First-principles data

Crystal; Case; Functional; Zinc-67 nuclear quadrupole coupling constant (NQCC) [MHz]; Electric field gradient asymmetry parameter; Voronoi spin population of the atom [electrons]; s-projected spin magnetization within the atom's PAW sphere [electrons]; p-projected spin magnetization within the atom's PAW sphere [electrons]
ZnO; Mo_Zn, charge +2, spin 1, about C3v symmetry, nucleus: Zn with 4 O at 1.93 to 2.05 Å, 3.36 Å from the atom with the most spin, mean of 6 alike; HSE06 hybrid DFT; 20.0; 0.18; 0.002; 0.001; 0.001